DFT results

Q: What does r2SCAN+rVV10 give for the reaction O-H* + WF6 → O-WF5* + HF at a full inhibitor layer of (dimethylamino)trimethylsilane (bound by SiMe3(NMe2) + H* → SiC3H9* + C2H7N; 2.8 per nm²) on amorphous SiO2 with 4.1 OH per nm² (1.45 nm² cell) (remark: one patch of a glass that a learned potential made; the slab has a lower form)?
A: The reacting H-F distance at the transition state is 1.08 Å, the reacting W-O distance at the transition state is 2.03 Å, the reacting O-H distance at the transition state is 1.28 Å and the reacting W-F distance at the transition state is 2.22 Å.